DFT results

When NbWS3Se [P3m1, #156] (+1% uniaxial strain along [11-20]) is calculated with PBE+D3(BJ), the lattice constant a is 3.262 Å, the lattice constant c is 12.12 Å, the density is 6.678 g/cm³, the mean distance to the nearest neighbour is 2.455 Å, the shortest distance from Nb to its first shell of neighbours is 2.455 Å and the longest distance from Nb to its first shell of neighbours is 2.464 Å.